Formula & Case & Theory & Remark & Log10 of the net rate per site in s⁻¹, ignoring competing reactions (150 °C) & Log10 of the net rate per site in s⁻¹, ignoring competing reactions (250 °C) & Log10 of the net rate per site in s⁻¹, ignoring competing reactions (350 °C) \\
\hline
a-SiO$_2$ with an OH site density of 4.1 sites/nm² & reaction O-[C4H12NSi]* + AlMe2(OiPr) → O-AlMe(OiPr)* + [C4H12NSi]Me (AlMe2(OiPr) = isopropoxodimethylaluminium) at a full inhibitor layer of bis(dimethylamino)dimethylsilane (bound by SiMe2(NMe2)2 + H* → SiC4H12N* + C2H7N; 2.1 per nm²), 1.45 nm² cell, gas at 10 Pa & transition-state theory on ωB97M-V//r²SCAN+rVV10 & not checked against measurements; one patch of a glass that a learned potential made; the slab has a lower form; with estimated vibrations & -11.9 & -10.0 & -8.9 \\